DFT results

crystal  system  functional  remark  reaction energy E_rxn, non-interacting separate adsorbates [eV]
CH3C(CH2)(CH3)NH2* + O* → CH3C(CH)(CH3)NH2* + OH* step on the (110) surface of Mo  -  RPBE//rev-vdW-DF2  not checked against measurements  0.62
reaction Ru(acac)* + O* → Ru(CH3C(O)CHC(CH2)O)* + OH* on Ru(10-11)  acac: acetylacetonate  rev-vdW-DF2  this method puts whole depositions too far uphill; close to its periodic image, so may depend on the cell's size  0.03